DFT results

r2SCAN+rVV10 predicts that F-containing a-HfO2 after O → 2 F exchange at 3.3 O/nm² (rearranged structure) (lateral cell area of 1.20 nm²) (remark: a rebuilt layer, which a real surface needn't reach; from a provisional projection; one patch of a glass that a learned potential made; the slab may be too thin) has a mean ICOHP prior to modification of the retained back-bonds to F and O neighbours, for surface Hf later bound to 2 newly introduced F of -4.65 eV and a post-modification mean ICOHP of intact back-bonds to F and O at surface Hf sites with 2 added F of -4.64 eV.